DFT results

Q: What does r2SCAN + Boltzmann transport give for MnP-type NiSi (Pnma) (remark: this method missed its lab check)?
A: The phonon-limited electrical resistivity along a at 673 K is 21.8 μΩ cm, the ρ_b(673 K), phonon-limited is 23.6 μΩ cm, the phonon-limited electrical resistivity along c at 673 K is 23.2 μΩ cm and the average electrical resistivity over crystal directions at 673 K, phonon scattering only is 22.9 μΩ cm.

Task: estimate the transition-state theory on rev-vdW-DF2//r2SCAN+rVV10 result for the reaction SiHCl3(g) → SiCl3* + H* (dissociative adsorption) at two bonded surface atoms (bare Si and bare Si) on H-covered Si(110) surface, apart from the reacting sites (1.25 nm² surface cell) (remark: r2SCAN+rVV10 missed its lab check on barriers).
Answer: log10 of the rate in s⁻¹ per unoccupied site for gas-phase reactant at 1 Torr crossing the barrier at 400 °C -1.1, log10 of the rate in s⁻¹ per unoccupied site for gas-phase reactant at 1 Torr crossing the barrier at 600 °C -0.5, log10 of the rate in s⁻¹ per unoccupied site for gas-phase reactant at 1 Torr crossing the barrier at 800 °C -0.1, log10 of the rate in s⁻¹ per unoccupied site for gas-phase reactant at 1 Torr crossing the barrier at 1000 °C 0.2, common logarithm of the rate constant in s⁻¹ for the adsorbed reactant to cross the barrier at 400 °C 7.4 and common logarithm of the rate constant in s⁻¹ for the adsorbed reactant to cross the barrier at 600 °C 8.4

Task: estimate the ωB97M-V//ωB97X-D3(BJ) result for gaseous CH2FCH=CH2 (name: 3-fluoropropene).
Answer: C 2p contribution to the orbital from which the electron is removed in vertical ionisation 89 %, H 1s contribution to the orbital from which the electron is removed in vertical ionisation 8 % and root-mean-square radius of the orbital emptied on vertical ionisation 1.4 Å

Q: What does ωB97M-V/SMD//B3LYP-D4 give for the wet-etch step in which HF in water breaks the B-N bond of the SiBN cluster model B(OH)2-NHSiH3 (3 additional explicit H₂O, etchant at 1 mol L⁻¹, associative reaction path) (remark: this method missed its lab check)?
A: The electronic energy of the reactant complex relative to the isolated reactants is -26.8 kJ/mol, the electronic energy ΔE of transition state 1 (hydrogen transfer and B–F bond formation) referenced to the free reactants is 21.8 kJ/mol, the ΔE_elec of the first intermediate (adduct) vs. separated reactants is -8.0 kJ/mol, the electronic energy of TS2 (2 H transfers) relative to the separated reactants is 2.7 kJ/mol, the ΔE_elec of INT2 (adduct) vs. separated reactants is -65.7 kJ/mol and the electronic energy ΔE of the third TS (rupture of the B–N bond) measured from the isolated reactants is -35.3 kJ/mol.

Task: estimate the r2SCAN+rVV10 on r2SCAN geometries result for a single interstitial Be atom in a-InGaZnO4 (charge state q = +2, electron chemical potential at midgap, average over the cells' most stable sites) (remark: not checked against measurements; a learned potential made the glass).
Answer: solution energy with respect to elemental bulk Be -5.21 eV and solution energy relative to a free Be atom -9.09 eV

Task: estimate the RPBE//rev-vdW-DF2 result for the loss of one O atom from adsorbed HCO to the Co/Si-terminated CoSi2(110) surface, leaving CH* and O*.
Answer: activation energy from the adsorbed reactant 0.55 eV

Q: What does PBE0-D3(BJ) on r2SCAN+rVV10 geometries give for the reaction Si-Si + HF → Si-F + H-Si of one molecule with one Si-Si bond in silicon-rich hydrogenated amorphous silicon nitride (SiN:H) with 13% H (modelled as Si52N56H16) (at one 2.41 Å bond picked as typical, with the attacked Si bonded to 1 H, 2 N and 1 Si, and the leaving Si to 3 N and 1 Si at angles of 107°, 110° and 111° to the bond) (remark: barely checked against measurements; the glass is a bond-switching model; other bonds change too; probably about 0.2 eV too low, to judge by coupled cluster on molecules)?
A: The transition-state energy relative to the gas-phase molecule and pristine glass is 1.66 eV and the barrier to reaction from the molecule's energetically most favourable state beside the bond is 1.66 eV.

Q: What does r2SCAN+rVV10 give for rhodium cluster (n = 6) on a bare TiC(100) substrate (lowest-energy flat-lying configuration) (remark: the program warned about an electronic state)?
A: The minimum intra-cluster Rh-Rh bond length is 2.56 Å, the shortest adsorbate–C(surface) distance is 1.92 Å, the sum of the Bader charges of the cluster atoms is -0.97 e, the net spin magnetization of the cluster by Hirshfeld partitioning is 0.0 μB and the energy to detach the cluster from the support with its shape held frozen (positive if bound) is 16.31 eV.

Q: What does r2SCAN give for a free-standing (11-20) slab, 1.78 nm thick, of molybdenum phosphide (No. 187) (11 monolayers) (remark: magnetic here, unlike the bulk, perhaps spuriously)?
A: The separation of atomic planes 1 and 2 from the top after relaxation is 1.573 Å, the separation of atomic planes 2 and 3 from the top after relaxation is 1.610 Å and the separation of atomic planes 3 and 4 from the top after relaxation is 1.619 Å.

Task: estimate the transition-state theory on rev-vdW-DF2//r2SCAN+rVV10 (no better than guessing on published processes) result for the initial uptake of tricarbonyl(trimethylenemethane)ruthenium after the inhibitor bis(dimethylamino)dimethylsilane (100 Pa; a full layer wherever it stays) on bare Ru(0001) versus amorphous HfO2 with 6.7 OH per nm² (precursor at 10 Pa) (remark: this method missed its lab check on sticking probabilities; first steps on ideal surfaces, not a film's selectivity; one patch of a glass that a learned potential made; this approach missed its lab check on selectivity; uptake on HfO2 may be too high; uptake on Ru(0001) may be too high).
Answer: log10 of the relative uptake rate on Ru(0001) versus HfO2 at 150 °C 12.7, log10 of the relative uptake rate on Ru(0001) versus HfO2 at 250 °C 10.1 and log10 of the relative uptake rate on Ru(0001) versus HfO2 at 350 °C 8.4

Task: estimate the r2SCAN result for an O vacancy with added 2 F near the interface of amorphous HfO2 on amorphous In3GaZn2O8 (0.0 Å into the amorphous HfO2 from interface 2) (remark: one site in one model; includes a wider rearrangement of the stack; a lower structure may be missing; not checked against measurements).
Answer: E_bind (>0 if bound) with respect to 2 separate F_i at 5.7 Å inside a-HfO2, E_F at the a-In3GaZn2O8 valence-band maximum 0.15 eV, binding energy (positive if bound) relative to 2 separate atoms of interstitial F 5.7 Å into the amorphous HfO2, Fermi level at mid-gap of amorphous In3GaZn2O8 1.29 eV and binding energy relative to 2 separated F interstitials 5.7 Å deep in amorphous HfO2 (positive for binding), with the Fermi level at the a-In3GaZn2O8 CBM 1.29 eV

Q: What does HSE06 give for wurtzite Al0.67Sc0.33N with Mg on 12.5% of the cation sites and compensating vacancies on 4.17% of the N sites (stress-free, one quasi-random Al26Sc16Mg6N46 cell) (remark: not checked against measurements)?
A: The a-axis lattice constant is 3.333 Å and the unit-cell edge c is 4.901 Å.